Compound	Space group	Case	Functional	Remark	Result
Pt<sub>5</sub>Al<sub>3</sub>	Pbam	Au<sub>Pt</sub> center (next to 5 Al and 7 Pt), 1 in every 20 substituted	r2SCAN+rVV10	-	substitution energy 1.14 eV
Sc<sub>10</sub>Bi<sub>3</sub>Sb<sub>5</sub>Te<sub>2</sub>	Amm2	-	PBEsol	-	volume 25.0 Å³/atom
Mg<sub>4</sub>GaSn	P4/mmm	-	SevenNet-l3i5 (machine-learned potential)	without LO-TO splitting	highest zone-center phonon 216 cm-1
HfPt<sub>4</sub>Se<sub>10</sub>	P-3m1	v<sub>Se</sub><sup>×</sup> center (site 2 of 5), 45-atom supercell, elemental reference states	optB88-vdW	doubtful: it includes the strain energy of another functional's geometry	formation energy 1.74 eV
Co<sub>2</sub>In<sub>3</sub>AgCu<sub>4</sub>	Amm2	-	r²SCAN	doubtful: the cell and its end members may not have kept one structure	energy of mixing from CoAg2Cu2 and CoIn2Cu2 in the I4/mmm structure -27.30 meV/atom
PtB (platinum monoboride)	P-3m1	(10-10) facet, 10.6-Å-thick slab	MS-B86bl	doubtful: it includes the strain energy of another functional's geometry	surface energy 1.63 J/m2
Ga<sub>3</sub>Al<sub>4</sub>P<sub>4</sub>As<sub>3</sub>	R3m	Sb<sub>P</sub> center (site 2 of 4), 1 in every 12 substituted	r2SCANh	-	calculated widest gap near the Fermi level 2.081 eV; calculated gap between filled and empty levels 2.081 eV
Mg<sub>2</sub>Ge (magnesium germanide)	P-62m	(10-10) facet, 6.2-Å-thick slab	HSE12	doubtful	density of states within about 0.2 eV of the Fermi level 0.436 states/eV per atom
Mo5S6Se4	Cm	sheet, 2 layers	optB88-vdW	-	ionization potential 5.52 eV
Cs2KI3	P-3m1	(11-20) surface, 10.5 Å film	r²SCAN	-	ionization potential 5.45 eV
LiCrGe2O6	C2/c	(001) surface, 10.2 Å film	rigid-ion Morse (force field)	-	surface energy 1.84 J/m2
Te2As2Se	R-3m	sheet, 2 layers	LAK	-	ionization potential 4.70 eV
ZrS2	P21/m	(100) surface, 19.2 Å film	HSE06	-	electron affinity 4.62 eV
TiGe	Cmcm	(001) facet, 9.2-Å-thick slab	GAM	doubtful: it includes the strain energy of another functional's geometry	surface energy 1.49 J/m2
LiH<sub>2</sub>N	C2/c	-	GLLB-SC	-	electron effective mass 0.61 m_e
Ba2WO5	Pnma	Rb substituting for Ba (site 1 of 2), 1 in 8	r2SCAN+rVV10	-	net spin moment of the cell 1 μB; largest spin moment on one atom 0.241 μB